Relaxed structures from a DFT study of the etch step SF6(g) → 3 F (each on 1 Ni) + SF3 (near the surface, with no covalent bond to it), where the SF3 is held as a cation (SF6 breaking its S-F bond) on bare Ni(111)

They can include metastable forms and reference structures, such as a clean host or a free molecule. Learned potentials proposed many of the starting structures, and made any amorphous part.

A slab (F6Ni64S, net moment 50.6 μB), relaxed in r2SCAN+rVV10 with the first 32 atoms held:
71
Lattice="9.8011 0 0 -4.9006 8.488 0 0 0 25" pbc="T T F"
Ni 0 1.415 6
Ni 2.45 1.415 6
Ni 4.901 1.415 6
Ni 7.351 1.415 6
Ni -1.225 3.537 6
Ni 1.225 3.537 6
Ni 3.675 3.537 6
Ni 6.126 3.537 6
Ni -2.45 5.659 6
Ni 0 5.659 6
Ni 2.45 5.659 6
Ni 4.901 5.659 6
Ni -3.675 7.781 6
Ni -1.225 7.781 6
Ni 1.225 7.781 6
Ni 3.675 7.781 6
Ni 1.225 0.707 8.001
Ni 3.675 0.707 8.001
Ni 6.126 0.707 8.001
Ni 8.576 0.707 8.001
Ni 0 2.829 8.001
Ni 2.45 2.829 8.001
Ni 4.901 2.829 8.001
Ni 7.351 2.829 8.001
Ni -1.225 4.951 8.001
Ni 1.225 4.951 8.001
Ni 3.675 4.951 8.001
Ni 6.126 4.951 8.001
Ni -2.45 7.073 8.001
Ni 0 7.073 8.001
Ni 2.45 7.073 8.001
Ni 4.901 7.073 8.001
Ni -1.218 2.118 9.993
Ni 1.232 2.118 9.993
Ni 3.682 2.118 9.993
Ni 6.132 2.118 9.994
Ni -2.444 4.24 9.993
Ni 0.006 4.241 9.994
Ni 2.457 4.24 9.994
Ni 4.907 4.24 9.993
Ni -3.669 6.363 9.993
Ni -1.22 6.363 9.993
Ni 1.232 6.362 9.993
Ni 3.683 6.363 9.993
Ni -4.894 8.484 9.993
Ni -2.444 8.484 9.993
Ni 0.006 8.485 9.993
Ni 2.457 8.485 9.993
Ni 0.008 1.41 11.978
Ni 2.459 1.41 11.978
Ni 4.909 1.409 11.979
Ni 7.359 1.411 11.978
Ni -1.218 3.531 11.976
Ni 1.233 3.531 11.977
Ni 3.686 3.53 11.976
Ni 6.134 3.532 11.978
Ni -2.443 5.654 11.977
Ni 0.006 5.655 11.977
Ni 2.46 5.655 11.977
Ni 4.91 5.654 11.978
Ni -3.667 7.776 11.978
Ni -1.218 7.777 11.976
Ni 1.233 7.779 11.975
Ni 3.684 7.778 11.977
F 0.092 5.827 15.024
F 2.322 5.891 15.035
F 1.262 3.932 15.117
S 1.22 5.257 15.973
F 1.177 6.582 16.818
F 0.12 4.624 16.9
F 2.346 4.689 16.912

A slab (F6Ni64S, net moment 50.6 μB), relaxed in r2SCAN+rVV10 with the first 32 atoms held:
71
Lattice="9.8011 0 0 -4.9006 8.488 0 0 0 25" pbc="T T F"
Ni 0 1.415 6
Ni 2.45 1.415 6
Ni 4.901 1.415 6
Ni 7.351 1.415 6
Ni -1.225 3.537 6
Ni 1.225 3.537 6
Ni 3.675 3.537 6
Ni 6.126 3.537 6
Ni -2.45 5.659 6
Ni 0 5.659 6
Ni 2.45 5.659 6
Ni 4.901 5.659 6
Ni -3.675 7.781 6
Ni -1.225 7.781 6
Ni 1.225 7.781 6
Ni 3.675 7.781 6
Ni 1.225 0.707 8.001
Ni 3.675 0.707 8.001
Ni 6.126 0.707 8.001
Ni 8.576 0.707 8.001
Ni 0 2.829 8.001
Ni 2.45 2.829 8.001
Ni 4.901 2.829 8.001
Ni 7.351 2.829 8.001
Ni -1.225 4.951 8.001
Ni 1.225 4.951 8.001
Ni 3.675 4.951 8.001
Ni 6.126 4.951 8.001
Ni -2.45 7.073 8.001
Ni 0 7.073 8.001
Ni 2.45 7.073 8.001
Ni 4.901 7.073 8.001
Ni -1.218 2.117 9.993
Ni 1.232 2.118 9.994
Ni 3.683 2.118 9.994
Ni 6.133 2.117 9.993
Ni -2.443 4.24 9.993
Ni 0.007 4.24 9.995
Ni 2.458 4.24 9.994
Ni 4.907 4.24 9.993
Ni -3.669 6.363 9.992
Ni -1.218 6.362 9.995
Ni 1.232 6.363 9.993
Ni 3.682 6.363 9.993
Ni -4.894 8.484 9.992
Ni -2.444 8.484 9.993
Ni 0.008 8.484 9.993
Ni 2.458 8.484 9.993
Ni 0.009 1.41 11.978
Ni 2.459 1.41 11.979
Ni 4.91 1.409 11.98
Ni 7.36 1.409 11.978
Ni -1.215 3.53 11.977
Ni 1.236 3.531 11.978
Ni 3.686 3.531 11.978
Ni 6.134 3.53 11.975
Ni -2.444 5.655 11.975
Ni 0.012 5.654 11.979
Ni 2.461 5.654 11.979
Ni 4.909 5.653 11.977
Ni -3.667 7.777 11.976
Ni -1.215 7.779 11.975
Ni 1.235 7.776 11.977
Ni 3.686 7.775 11.978
F -2.528 5.822 14.97
F -0.299 5.849 15.041
F -1.394 3.906 15.103
S -1.435 5.237 15.951
F -1.477 6.567 16.79
F -2.571 4.628 16.852
F -0.344 4.653 16.921

A slab (F6Ni64S, net moment 50.8 μB), relaxed in r2SCAN+rVV10 with the first 32 atoms held:
71
Lattice="9.8011 0 0 -4.9006 8.488 0 0 0 25" pbc="T T F"
Ni 0 1.415 6
Ni 2.45 1.415 6
Ni 4.901 1.415 6
Ni 7.351 1.415 6
Ni -1.225 3.537 6
Ni 1.225 3.537 6
Ni 3.675 3.537 6
Ni 6.126 3.537 6
Ni -2.45 5.659 6
Ni 0 5.659 6
Ni 2.45 5.659 6
Ni 4.901 5.659 6
Ni -3.675 7.781 6
Ni -1.225 7.781 6
Ni 1.225 7.781 6
Ni 3.675 7.781 6
Ni 1.225 0.707 8.001
Ni 3.675 0.707 8.001
Ni 6.126 0.707 8.001
Ni 8.576 0.707 8.001
Ni 0 2.829 8.001
Ni 2.45 2.829 8.001
Ni 4.901 2.829 8.001
Ni 7.351 2.829 8.001
Ni -1.225 4.951 8.001
Ni 1.225 4.951 8.001
Ni 3.675 4.951 8.001
Ni 6.126 4.951 8.001
Ni -2.45 7.073 8.001
Ni 0 7.073 8.001
Ni 2.45 7.073 8.001
Ni 4.901 7.073 8.001
Ni 0.005 0.005 9.98
Ni -1.217 2.132 10
Ni 1.226 2.131 9.997
Ni 3.677 2.118 9.989
Ni 6.134 2.118 9.986
Ni -2.43 4.238 9.998
Ni 0.006 4.25 10.049
Ni 2.442 4.24 9.997
Ni 4.906 4.24 9.994
Ni -3.665 6.362 9.981
Ni -1.213 6.36 9.986
Ni 1.223 6.361 9.987
Ni 3.676 6.362 9.981
Ni -2.426 8.477 10.023
Ni 0.006 8.477 9.993
Ni 2.437 8.477 10.022
Ni -2.491 5.655 11.946
Ni 2.504 5.657 11.945
Ni 0.006 1.382 11.953
Ni 2.463 1.399 11.968
Ni 4.908 1.446 11.958
Ni 7.35 1.401 11.97
Ni 3.702 3.536 11.97
Ni 6.113 3.535 11.97
Ni 0.007 5.64 11.984
Ni 4.907 5.661 11.971
Ni -3.684 7.774 11.973
Ni -1.252 7.792 12.015
Ni 1.266 7.793 12.018
Ni 3.696 7.775 11.974
Ni -1.243 3.525 12.062
Ni 1.259 3.524 12.051
F 0.004 7.067 13.453
F 1.512 3.429 13.958
F -1.445 3.451 13.981
S 0.036 4.545 14.943
F 1.19 5.278 15.747
F -1.109 5.283 15.752
F 0.039 3.323 15.895

A slab (F6Ni64S, net moment 50.6 μB), relaxed in r2SCAN+rVV10 with the first 32 atoms held:
71
Lattice="9.8011 0 0 -4.9006 8.488 0 0 0 25" pbc="T T F"
Ni 0 1.415 6
Ni 2.45 1.415 6
Ni 4.901 1.415 6
Ni 7.351 1.415 6
Ni -1.225 3.537 6
Ni 1.225 3.537 6
Ni 3.675 3.537 6
Ni 6.126 3.537 6
Ni -2.45 5.659 6
Ni 0 5.659 6
Ni 2.45 5.659 6
Ni 4.901 5.659 6
Ni -3.675 7.781 6
Ni -1.225 7.781 6
Ni 1.225 7.781 6
Ni 3.675 7.781 6
Ni 1.225 0.707 8.001
Ni 3.675 0.707 8.001
Ni 6.126 0.707 8.001
Ni 8.576 0.707 8.001
Ni 0 2.829 8.001
Ni 2.45 2.829 8.001
Ni 4.901 2.829 8.001
Ni 7.351 2.829 8.001
Ni -1.225 4.951 8.001
Ni 1.225 4.951 8.001
Ni 3.675 4.951 8.001
Ni 6.126 4.951 8.001
Ni -2.45 7.073 8.001
Ni 0 7.073 8.001
Ni 2.45 7.073 8.001
Ni 4.901 7.073 8.001
Ni -1.219 2.118 9.994
Ni 1.232 2.118 9.993
Ni 3.682 2.118 9.994
Ni 6.132 2.118 9.994
Ni -2.444 4.241 9.993
Ni 0.006 4.241 9.995
Ni 2.457 4.241 9.993
Ni 4.907 4.241 9.993
Ni -3.67 6.363 9.992
Ni -1.219 6.363 9.993
Ni 1.232 6.363 9.993
Ni 3.683 6.363 9.993
Ni -4.894 8.484 9.993
Ni -2.444 8.485 9.993
Ni 0.007 8.485 9.993
Ni 2.457 8.485 9.993
Ni 0.008 1.41 11.977
Ni 2.458 1.41 11.978
Ni 4.908 1.411 11.979
Ni 7.358 1.41 11.978
Ni -1.219 3.531 11.977
Ni 1.235 3.531 11.977
Ni 3.684 3.533 11.978
Ni 6.132 3.532 11.978
Ni -2.445 5.656 11.975
Ni 0.008 5.657 11.977
Ni 2.46 5.655 11.975
Ni 4.909 5.655 11.978
Ni -3.668 7.777 11.978
Ni -1.218 7.779 11.976
Ni 1.234 7.778 11.977
Ni 3.683 7.776 11.978
F 0.046 5.708 14.922
F 1.041 3.719 15.108
F -1.184 3.851 15.069
S -0.043 4.504 15.945
F 1.096 5.158 16.809
F -1.128 5.289 16.769
F -0.133 3.305 16.957

A slab (F6Ni64S, net moment 50.6 μB), relaxed in r2SCAN+rVV10 with the first 32 atoms held:
71
Lattice="9.8011 0 0 -4.9006 8.488 0 0 0 25" pbc="T T F"
Ni 0 1.415 6
Ni 2.45 1.415 6
Ni 4.901 1.415 6
Ni 7.351 1.415 6
Ni -1.225 3.537 6
Ni 1.225 3.537 6
Ni 3.675 3.537 6
Ni 6.126 3.537 6
Ni -2.45 5.659 6
Ni 0 5.659 6
Ni 2.45 5.659 6
Ni 4.901 5.659 6
Ni -3.675 7.781 6
Ni -1.225 7.781 6
Ni 1.225 7.781 6
Ni 3.675 7.781 6
Ni 1.225 0.707 8.001
Ni 3.675 0.707 8.001
Ni 6.126 0.707 8.001
Ni 8.576 0.707 8.001
Ni 0 2.829 8.001
Ni 2.45 2.829 8.001
Ni 4.901 2.829 8.001
Ni 7.351 2.829 8.001
Ni -1.225 4.951 8.001
Ni 1.225 4.951 8.001
Ni 3.675 4.951 8.001
Ni 6.126 4.951 8.001
Ni -2.45 7.073 8.001
Ni 0 7.073 8.001
Ni 2.45 7.073 8.001
Ni 4.901 7.073 8.001
Ni -1.219 2.117 9.993
Ni 1.232 2.118 9.993
Ni 3.682 2.118 9.994
Ni 6.133 2.118 9.993
Ni -2.444 4.24 9.993
Ni 0.007 4.24 9.993
Ni 2.457 4.24 9.994
Ni 4.907 4.24 9.993
Ni -3.669 6.363 9.993
Ni -1.218 6.362 9.995
Ni 1.232 6.363 9.994
Ni 3.682 6.363 9.993
Ni -4.894 8.485 9.993
Ni -2.444 8.484 9.994
Ni 0.007 8.484 9.994
Ni 2.457 8.485 9.993
Ni 0.008 1.41 11.978
Ni 2.458 1.41 11.978
Ni 4.909 1.41 11.979
Ni 7.359 1.411 11.98
Ni -1.217 3.53 11.975
Ni 1.235 3.531 11.977
Ni 3.685 3.531 11.978
Ni 6.133 3.531 11.977
Ni -2.444 5.653 11.977
Ni 0.01 5.653 11.977
Ni 2.46 5.653 11.978
Ni 4.908 5.654 11.977
Ni -3.668 7.777 11.976
Ni -1.217 7.778 11.978
Ni 1.234 7.777 11.977
Ni 3.683 7.776 11.978
F -0.153 5.393 15.015
F -2.381 5.505 14.983
F -1.172 7.367 15.194
S -1.252 5.998 15.974
F -1.333 4.628 16.743
F -2.35 6.602 16.924
F -0.126 6.488 16.955
